* Li1 O1 Pu1 Te1 (P4/nmm): DFT-r2SCAN theoretical bandgap energy 0.13 eV